Formula  Space group  System  Method  Remark  Result
Sr2MoO5  C2/m  -  SCAN  -  theoretical largest Eg near the Fermi energy 2.678 eV; theoretical energy gap between occupied and unoccupied states 2.678 eV
In3Mg2Rh  Pmma  neutral N interstitial, 24-atom cell, μi = μi(pure element)  r²SCAN  -  E_form 1.35 eV
Al4Cu2Fe  I4/mmm  Co-for-Cu substitution, 25% Co doping  HSEsol  -  DOS within ~0.4 eV of EF 0.233 states/eV per atom; degree of spin polarisation around EF -23.91 %; total magnetic moment per cell 4.604 μ_B; largest single-site spin moment (m_max) 2.006 μ_B
AsGa4NP2  Cm  (010) slab, film 5.6 angstroms in thickness  LDA  -  theoretical min. direct gap 0.553 eV
Ga3Sr2  Cmcm  (001) slab, film 10.8 angstroms in thickness  SOGGA  -  WF 3.18 eV
Hf2Sn  I4/mcm  (100) surface, 13.6 Å film  GGA-PBEsol  -  WF 3.53 eV
LaRh4Sn6  I-42m  (001) slab, film 14.4 angstroms in thickness  BLYP  doubtful: it includes the strain energy of another functional's geometry  γ_surf 0.49 J m⁻²
lutetium niobate  C2/m  (110) slab, film 11.3 angstroms in thickness  r²SCAN+D3(BJ)-ATM+SOC  -  theoretical min. direct gap 4.241 eV